Simulation summary

Crystal  Symmetry  System  Theory  Remark  Result
cobalt metal (Co)  Fm-3m, cubic  crystal surface cut parallel to the (11 -1 1) plane, unreconstructed (100) vicinal  DFT-PBEsol  not checked against measurements  E_surf 3.02 J/m^2
1T-hafnium disulphide  P-3m1, trigonal  interstitial Pd atom, at the chemical-potential limit giving the lowest formation energy, Δμ(Pd) = -0.06 eV (elemental reference)  r2SCAN+rVV10 with HSE06 band edges  a lower state may be missing; not checked against measurements  formation energy E_f of the defect with charge +2 for a Fermi level at the top of the valence band -1.15 eV; formation energy E_f of the defect with charge +1 for a Fermi level at the top of the valence band -0.48 eV; formation energy E_f of the defect with charge 0 for a Fermi level at the top of the valence band 0.26 eV; formation energy (E_F = E_g/2) 0.26 eV
SiGe (space group F-43m) doped with 7.3×10²⁰ cm⁻³ V occupying 3.12% of the Ge sublattice  -  atomically ordered alloy, neutral dopants on a regular lattice, r2SCAN cell of the dopant-free crystal, SOC off  TASK on r2SCAN geometries  not checked against measurements  net magnetic moment per dopant 2.78 Bohr magnetons; V magnetic moment 2.32 Bohr magnetons; magnetic moment μ_NN on the neighbors of V -0.18 Bohr magnetons
rhenium adatom on graphene  -  -  r2SCAN+rVV10  this method missed its lab check on metal adatoms; functionals disagree on its spin  E_ad, free-atom reference (negative for exothermic adsorption) -0.216 eV
HfO2 in the polar orthorhombic Pca2_1 structure with Al replacing 3.12% and Y replacing 3.12% of the cations, charge-balanced by vacancies on 1.56% of the O sites  -  fully relaxed Hf30AlYO63 supercell, one special quasi-random structure  DFT-PBEsol  not checked against measurements  unit-cell edge length a 5.234 Å; lattice constant b 5.026 Å; lattice constant c 5.059 Å
CoSi  P213  randomly placed interstitial N atoms, 3.1 per 100 lattice sites, begun with parallel moments  DFT-PBEsol  -  ρ 6.71 g/cm³; relative volume difference from the pristine crystal with the same number of sites (uncertain by 0.5 percentage points or more) 3.1 %
polar orthorhombic (Pca21) Hf0.75Zr0.25O2 with Ga on 12.5% of the cation sites and compensating vacancies on 3.12% of the O sites  -  all stresses relaxed to zero, one SQS model Hf21Zr7Ga4O62, homogeneous (not domain-wall) switching with polar and spacer layers swapped  DFT-PBEsol  the same calculation in r2SCAN+rVV10 missed its lab check; real films switch at far lower fields  forward-switching intrinsic E_c, from the steepest gradient of the energy–polarization path 12.6 MV/cm; theoretical intrinsic coercivity from the steepest slope of the polarization-reversal path, backward 5.8 MV/cm
Si-O hydrolysis step in acidic wet etching of SiO2 (modeled by the Si(OSiH3)(OH)2-OSiH3 cluster) with aqueous H3O⁺  -  1 M etchant, 4 more waters treated explicitly, associative channel  r2SCAN-D4/SMD//B3LYP-D4  this method missed its lab check; the change with temperature is unreliable; probably too high, as the hydronium must stay beside the bond  log₁₀(k_TST/s⁻¹) per bond (80 °C, [etchant] = 1 M) -0.4; log₁₀(k_TST/s⁻¹) per bond (160 °C, [etchant] = 1 M) 0.3
InAlP2  P-4m2  interstitial W  r2SCAN with HSE06 band edges  a lower state may be missing; spin-orbit coupling matters here, and is left out; less sure for a partly filled d or f shell; a charge may not be stable; an unsure finite-size correction  trap level E_t − E_v (+4/+3) 0.01 eV; trap depth E_c − E_t (+4/+3) 2.25 eV
gaseous WCl4(NH2)  -  name: amidotetrachlorotungsten  G0W0@ωB97X-D3(BJ)//ωB97X-D3(BJ)  not checked against measurements  binding energy of occupied level 1 counted down from the HOMO, degenerate levels counted once 8.6 eV; binding energy of occupied level 2 counted down from the HOMO, degenerate levels counted once 11.1 eV; binding energy of occupied level 3 counted down from the HOMO, degenerate levels counted once 11.1 eV; binding energy of occupied level 4 counted down from the HOMO, degenerate levels counted once 11.4 eV; binding energy of occupied level 5 counted down from the HOMO, degenerate levels counted once 11.7 eV; binding energy of occupied level 6 counted down from the HOMO, degenerate levels counted once 11.8 eV
β-Si3N4(0001) with 6.0 NH2 and 6.0 NH per nm²  -  band of the antisymmetric Mo-F stretch of F bonded to Mo (mixed with the motion of the slab's own bonds; 2 modes per cell) at the reacting site after the step N-H* + MoF6 → N-MoF5* + HF, 1.5 nm² cell  DFT-PBEsol  such values missed their lab check in r2SCAN+rVV10; other bonds also changed, which the equation doesn't show; the product may have lower forms; less sure, as it couples to atoms that were held  intensity-weighted centroid of the harmonic frequencies 609 cm⁻¹
cubic yttrium(III) oxide  Ia-3, cubic  Ni on the Y site, charge 0, spin 1/2, on the Y site with 6 O at a mean 2.28 Å, about Ci symmetry, nucleus: Y with 6 O at 2.24 to 2.34 Å, 3.4 Å from the atom with the most spin, mean of 2 alike  DFT-HSE06  -  spin-up minus spin-down electron count in the atom's Voronoi cell 0.002 electrons; d contribution to the site's PAW-sphere spin magnetisation 0.002 electrons
reaction Pt(MeCp)(CH3)2* → Pt(CH3)2* + (MeCp)* on Si-terminated PtSi(011) (axes b < a < c)  -  -  harmonic transition-state theory on RPBE//rev-vdW-DF2  -  200 °C forward rate constant, log10(k/s⁻¹) 9.8; 300 °C forward rate constant, log10(k/s⁻¹) 10.4; 400 °C forward rate constant, log10(k/s⁻¹) 10.8
hydroxylated m-HfO2(001) at a bridging OH coverage of 7.6 nm⁻²  -  F atom (in C4HF6; bonded to C, and to Hf of the surface) of reacted hexafluorobutadiene (turned into C4HF6 (with H from the slab, on Hf and O)), surface coverage 0.95 nm⁻²  r2SCAN on r2SCAN+rVV10 geometries  other products may be lower  net Bader charge of the fluorine atom in the ground state -0.66 e; Q_Bader of F (final state, incl. core-hole charge) 0.02 e; adsorbate's uptake of Bader electrons in response to core ionisation (overstates the charge transfer) 0.14
Ru diffusion along the coincidence interface of Mo(110) with Ti-terminated TiN(111)  -  matched at 14:13 surface cells, rotated by 0.8°, TiN strained by 0.2% and -2.7%  DFT-r2SCAN  this method missed its lab check; an idealized interface  ΔE for moving the solute from its most stable bulk Mo site to the segregation site (negative = downhill) -0.64 eV
tungsten mononitride (WN)  Pm-3m, cubic  Bi impurity, chemical-potential range limited by precipitation of the pure elements or by vacancies forming spontaneously, without other compounds as competing phases  PBEsol on r2SCAN geometries  not checked against measurements; this route is in doubt  activation energy for interstitial diffusion at equilibrium under W-rich conditions, referenced to the most stable site 4.59 eV; activation energy for interstitial diffusion at equilibrium under N-rich conditions, referenced to the most stable site 5.68 eV
hafnium mononitride (HfN)  Fm-3m, cubic  Hf vacancy at the cation-centered (111) coherent twin boundary  PBEsol on r2SCAN geometries  not checked against measurements; the reference site may not be converged  segregation energy at the site closest to the fault plane (negative = bound) 0.956 eV; segregation energy at the lowest-energy site near the fault (negative = bound) 0.216 eV
bare θ-TaN(0001), ending in Ta  -  ordered monolayer of the carboxylic acid C9H18O2 (R-COOH → RCOO* + ½ H2, R = octyl), 5.38 molecules per nm², 2 per cell  optB88-vdW on rev-vdW-DF2 geometries  this kind of calculation missed its lab check; such changes were mostly too negative; noisy by about 0.05 eV; a carboxylate has bent over, and binds through its carbon too  work function difference (coated minus uncoated) -1.64 eV
SiH3 adsorbed on Si-terminated IrSi(011) (axes b < a < c) precovered with 8.9 CH3 per nm²  -  supercell area of 1.57 nm²  RPBE//rev-vdW-DF2  the same calculation in rev-vdW-DF2 missed its lab check on clean surfaces; an adsorbed state may be short-lived; the layer has a lower arrangement that the search missed  ΔΔE_ads vs. clean surface (positive = weaker binding) 1.14 eV
rhombohedral bismuth triselenide  R-3m, rhombohedral  interstitial Cr atom, using elemental reference phases for the atomic chemical potentials  rev-vdW-DF2 with HSE06 band edges  a lower state may be missing; not checked against measurements  formation energy (E_F = E_g/2) 0.02 eV; ground-state defect charge for E_F − E_V = E_g/2 3 e
MnCl2(10-14)  -  reaction Mn(NMe2)* + Cl* + HNMe2(g) → Mn(NMe2)2* + HCl(g) at a top Mn atom (originally bonded to 5 Cl), 1.58 nm² cell  ωB97M-V//r2SCAN+rVV10  not checked against measurements  reaction energy for uptake of the ligand 1.19 eV
OH on vicinal-silanol-terminated α-quartz SiO2(10-10) (7.6 silanols per nm²)  -  molecular adsorbate, areal density 0.76 nm⁻²  RPBE-D3//r2SCAN+rVV10  the same calculation in r2SCAN+rVV10 missed its lab check  adsorption energy, defined as E(adsorbate/surface) − E(surface) − E(free adsorbate) -0.45 eV
In-Ga-Zn oxide (amorphous, 1:1:2 metal atomic ratio)  -  O atom (bonded to 1 Ga and 2 Zn; 2.87 Å from the defect) at an O vacancy holding one H (charge -1; as H on metal; the missing O was bonded to 1 Ga and 2 Zn; nearest metals Zn at 1.6 Å, Ga at 1.7 Å, Zn at 2.1 Å, Zn at 3.2 Å and Ga at 3.3 Å)  HSE06 on r2SCAN geometries  such values missed their lab check; a learned potential made the glass; it may ionize in a larger cell; metals trap two of the electrons, and in HSE06 such forms are almost never as stable as charge +1  ¹⁷O quadrupole coupling constant (C_Q) 4.04 MHz
vanadium aluminium carbide (V2AlC)  P63/mmc, hexagonal  interstitial Ga (Ga_i) diffusion  DFT-r2SCAN  -  local magnetic moment on Ga in the most stable configuration 0 Bohr magnetons; ground-state relaxation volume 14.9 Å³; minimum Ga-Al distance in the ground state 2.23 Å; minimum Ga-V distance in the ground state 2.68 Å
5-coordinated surface site of ScF3 (100)  -  ligand transfer F* + BBr3 → Br* + BFBr2, which hands Br to a top Sc atom (originally bonded to 5 F), 1.62 nm² supercell  RPBE//r2SCAN+rVV10  r2SCAN+rVV10 missed its lab check on barriers; a higher saddle may lie on the way; a lower path may exist; a more strongly bound state lies off this path; the saddle covers only a later part of the step  overall activation energy with desorption included, taken as the largest climb from any state to a later one 0.33 eV
reaction AlH(CH3)2* → Al(CH3)2* + H* on Al-terminated γ-TiAl(110) precovered with 3.7 CH3CH(CH3)O per nm²  -  supercell area of 1.37 nm²  RPBE//rev-vdW-DF2  the layer rearranges into a higher form than its reference, and a lower one may exist; the search may have missed a lower arrangement of the layer; the barrier may be far too high, as the top wasn't joined to the reactant; no saddle, as the path falls straight to the products; further bonds break past the saddle  height of the proposed path's energy maximum above the individually adsorbed products 1.57 eV
γ-InSe  R3m  interstitial Pd  DD-RSH-CAM  a lower state may be missing; this method missed its lab check  highest stable charge state 1 e; minimum stable charge q_min 0.00 e
In at the Σ13 symmetric tilt grain boundary of fcc Cu with boundary plane (431) and tilt axis [-111]  -  area per solute atom of 0.98 nm²  DFT-PBEsol  the same calculation in r2SCAN missed its lab check  segregation energy at the most stable site, relative to a substitutional site in bulk Cu (negative = favorable segregation) -0.94 eV
a Si vacancy with N in place of C beside it near the interface of nitrided SiO2 on the polar faces of 4H-SiC  -  3.2 Å into the 4H-SiC from interface 1, the Si face, (0001), of 4H-SiC against nitrided SiO2  HISS  one site in one model; shallow levels aren't counted; the defect moves or rebonds away from this site; includes a wider rearrangement of the stack; its rebonding leaves an atom further out short of a bond; a broken-symmetry spin state  equilibrium charge state for E_F = E_VBM of 4H-SiC 3 e; thermodynamically stable charge state with the Fermi level at the 4H-SiC CBM -3 e
non-crystalline Ga-Zn oxide of metal composition Ga:Zn = 1:1  -  Ga atom (bonded to 4 O at 1.79 to 1.88 Å), defect-free, melt-quenched sample 7  LAK on r2SCAN geometries  such values missed their lab check; a learned potential made the glass  ⁷¹Ga C_Q -18.5 MHz
BCl3 adsorbed on hydroxylated α-Al2O3(0001), with 5.1 terminal OH and 5.1 bridging OH per nm²  -  coverage 0.73 per nm², reacted: split into BCl2 (on O) and Cl (on Al), 1 B-Cl bond opened  RPBE-D3//r2SCAN+rVV10  not checked against measurements; other products may be lower  E_ads for reactive adsorption from the gas phase (negative if exothermic) -1.93 eV
In-Ga-Zn oxide (amorphous, 3:1:1 metal atomic ratio)  -  O atom (bonded to 3 In and 1 Zn at 1.97 to 2.21 Å), defect-free, melt-quenched sample 7  LAK on r2SCAN geometries  such values missed their lab check; a learned potential made the glass  ¹⁷O quadrupole coupling constant (C_Q) 2.51 MHz